Simulation summary

crystal & symmetry & system & theory & remark & result \\
\hline
tetragonal Sr$_3$Fe$_2$O$_7$ & I4/mmm & substitutional C impurity at the O site (site 1 of 3), 1-in-28 replacement & r2SCAN+rVV10 & - & density of states N(E) averaged over approximately E$_F$ ± 0.4 eV 0.148 states/eV per atom; net spin magnetization integrated over the cell 29.18 Bohr magnetons; largest local spin magnetic moment μ$_{spin}$ 3.422 Bohr magnetons \\
rhombohedral SrIr$_2$Zn & R$\bar{3}$m & substitutional Pt impurity at the Ir site, 1-in-16 replacement & PBEsol & - & density of states N(E) averaged over approximately E$_F$ ± 0.4 eV 0.651 states/eV per atom \\
monoclinic PtPdF$_5$ & C2/c & substitutional Ag impurity at the Pt site, 1-in-4 replacement & r2SCAN+rVV10 & - & density of states N(E) averaged over approximately E$_F$ ± 0.4 eV 0.304 states/eV per atom \\
monoclinic Sc$_4$NS & C2/m & substitutional Cl impurity at the N site, 1-in-6 replacement & r2SCAN & - & density of states N(E) averaged over approximately E$_F$ ± 0.4 eV 0.693 states/eV per atom \\
triclinic Sn$_6$GaGe$_8$C$_3$ & P1 & middle dopant–dopant configuration & HSE06 & - & density of states N(E) averaged over approximately E$_F$ ± 0.4 eV 0.092 states/eV per atom \\
triclinic In$_2$Al$_4$N$_3$P$_3$ & P1 & substitutional Cd impurity at the In site (site 1 of 2), 1-in-4 replacement & r2SCAN & - & density of states N(E) averaged over approximately E$_F$ ± 0.4 eV 0.122 states/eV per atom \\
tetragonal NiTeO & P4/nmm & - & r2SCAN & - & density of states N(E) averaged over approximately E$_F$ ± 0.4 eV 0.653 states/eV per atom \\
Nb2Pd9Bi & P4/mmm & - & r2SCAN & - & density of states N(E) averaged over approximately E$_F$ ± 0.4 eV 0.662 states/eV per atom \\
SnZrNb2S8 & P3m1 & Pb substituting for Sn, 1 in 4 & rev-vdW-DF2 & - & density of states N(E) averaged over approximately E$_F$ ± 0.4 eV 0.367 states/eV per atom \\
tetragonal NbPd$_{14}$Al & P4/mmm & - & r2SCAN & - & density of states N(E) averaged over approximately E$_F$ ± 0.4 eV 0.910 states/eV per atom \\
rhombohedral CaZrP$_2$ & R$\bar{3}$m & substitutional Sc impurity at the Zr site, 1-in-7 replacement & HSE06 & - & density of states N(E) averaged over approximately E$_F$ ± 0.4 eV 0.145 states/eV per atom \\
tetragonal MgSn$_3$ & I4/mmm & substitutional Bi impurity at the Sn site (site 2 of 2), 1-in-24 replacement & LDA & - & density of states N(E) averaged over approximately E$_F$ ± 0.4 eV 0.482 states/eV per atom \\
tetragonal VPt$_7$Ge$_2$ & I4/mmm & substitutional W impurity at the vanadium site, 1-in-5 replacement & r2SCAN+rVV10 & - & density of states N(E) averaged over approximately E$_F$ ± 0.4 eV 0.472 states/eV per atom; degree of spin polarisation around E$_F$ 25.62 %; net spin magnetization integrated over the cell 7.146 Bohr magnetons; largest local spin magnetic moment μ$_{spin}$ 1.761 Bohr magnetons \\
hexagonal Mo$_2$P$_3$ & P$\bar{6}$m2 & neutral P vacancy (4-fold site), 35-atom supercell & HISS & - & density of states N(E) averaged over approximately E$_F$ ± 0.4 eV 0.219 states/eV per atom \\
hexagonal Zr$_5$AlSb$_3$ & P6$_3$/mcm & neutral Al vacancy, 36-atom supercell & HSEsol & - & density of states N(E) averaged over approximately E$_F$ ± 0.4 eV 0.446 states/eV per atom \\
tetragonal MgMoIr$_2$ & P4/mmm & - & HSE06 & - & density of states N(E) averaged over approximately E$_F$ ± 0.4 eV 0.416 states/eV per atom \\
orthorhombic Ba$_6$Cu$_3$AlGa$_{20}$ & C222 & - & HSE12s & doubtful & density of states N(E) averaged over approximately E$_F$ ± 0.4 eV 0.300 states/eV per atom \\
trigonal W$_3$VS$_4$Te$_4$ & P3m1 & - & LDA & doubtful & density of states N(E) averaged over approximately E$_F$ ± 0.4 eV 0.273 states/eV per atom \\
trigonal Pd$_2$NiTe$_6$ & P$\bar{3}$1m & neutral Te vacancy, 27-atom supercell & r2SCAN & - & density of states N(E) averaged over approximately E$_F$ ± 0.4 eV 0.498 states/eV per atom \\
trigonal HfZr$_3$Al$_2$C$_2$ & P3m1 & neutral interstitial Al, 32-atom supercell & r2SCAN-L & - & density of states N(E) averaged over approximately E$_F$ ± 0.4 eV 0.324 states/eV per atom \\
monoclinic Gd$_3$CI$_3$ & P2$_1$/m & substitutional Zr impurity at the Gd site (3-fold site), 1-in-12 replacement & PBEsol & doubtful & density of states N(E) averaged over approximately E$_F$ ± 0.4 eV 1.048 states/eV per atom \\
cubic GdFe$_2$ & Fd$\bar{3}$m & substitutional Al impurity at the Fe site, 1-in-16 replacement & r2SCAN & - & density of states N(E) averaged over approximately E$_F$ ± 0.4 eV 0.975 states/eV per atom; degree of spin polarisation around E$_F$ -46.98 %; largest local spin magnetic moment μ$_{spin}$ 6.611 Bohr magnetons \\
tetragonal Ta$_2$RuPt & I4/mmm & neutral antisite Pt on the Ta sublattice, 32-atom supercell & r2SCAN & - & density of states N(E) averaged over approximately E$_F$ ± 0.4 eV 0.634 states/eV per atom \\
TiMnCu4Ga2 & P4/mmm & - & r2SCAN & - & density of states N(E) averaged over approximately E$_F$ ± 0.4 eV 0.336 states/eV per atom; degree of spin polarisation around E$_F$ 9.57 %; largest local spin magnetic moment μ$_{spin}$ 3.954 Bohr magnetons \\
W2Ni3IrCo2 & Pm & - & PBEsol & - & density of states N(E) averaged over approximately E$_F$ ± 0.4 eV 0.826 states/eV per atom; formation energy referenced to the Ama2 phases of WIr$_2$Co and WNi$_2$Co 2.651 meV atom⁻¹ \\
rhombohedral MgNi$_6$Ga$_8$ & R$\bar{3}$ & - & r2SCAN & - & density of states N(E) averaged over approximately E$_F$ ± 0.4 eV 0.317 states/eV per atom \\
cubic HfPd$_3$ & Pm$\bar{3}$m & neutral antisite Pd on the Hf sublattice, 32-atom supercell & LDA (VWN) & doubtful & density of states N(E) averaged over approximately E$_F$ ± 0.4 eV 0.362 states/eV per atom \\
rhombohedral CaMgY$_2$Au$_4$ & R$\bar{3}$m & - & HSE06 & - & density of states N(E) averaged over approximately E$_F$ ± 0.4 eV 0.443 states/eV per atom \\
tetragonal IrCuAl$_6$ & P4/mmm & neutral antisite Al on the Ir sublattice, 32-atom supercell & BEEF-vdW & - & density of states N(E) averaged over approximately E$_F$ ± 0.4 eV 0.367 states/eV per atom \\
trigonal Nb$_2$C & P$\bar{3}$m1 & substitutional Ru impurity at the Nb site, 1-in-18 replacement & SCAN+rVV10 & - & density of states N(E) averaged over approximately E$_F$ ± 0.4 eV 0.445 states/eV per atom \\
Mn3Co5 & Pmm2 & - & LDA & - & density of states N(E) averaged over approximately E$_F$ ± 0.4 eV 1.344 states/eV per atom; degree of spin polarisation around E$_F$ 2.90 %; largest local spin magnetic moment μ$_{spin}$ 1.293 Bohr magnetons \\
tetragonal FeCo$_2$Pt & P4mm & - & optPBE-vdW & - & density of states N(E) averaged over approximately E$_F$ ± 0.4 eV 1.062 states/eV per atom; degree of spin polarisation around E$_F$ -46.90 %; largest local spin magnetic moment μ$_{spin}$ 2.648 Bohr magnetons \\